At the r²SCAN level, the (110) surface of Ta8Nb [I4/mmm] (7.0 Å film) shows an avg. NN distance rNN of 2.797 angstrom, a distance between the top and bottom atomic planes of the slab of 4.542 angstrom and a separation of the closest pair of atoms of 2.772 angstrom.
At the HSE06+D3 level, a sheet of SnTeS4 [P2/m] (2 layers) shows an avg. NN distance rNN of 2.580 angstrom, a distance between the outermost atomic planes of 9.121 angstrom and an avg. interlayer spacing of 6.116 angstrom.
According to GGA-PBEsol, a Fe₃SnGe(101̄1) slab [R3̄m] (12.7 Å film) has an avg. NN distance rNN of 2.462 angstrom, a distance between the top and bottom atomic planes of the slab of 11.70 angstrom and a separation of the closest pair of atoms of 2.360 angstrom.
According to HSE06+D3, an atomically thin sheet of Hf₂Zr₃S₇Se₃ [Cm] (2 layers) has an avg. NN distance rNN of 2.566 angstrom, a distance between the outermost atomic planes of 9.409 angstrom and an avg. interlayer spacing of 6.176 angstrom.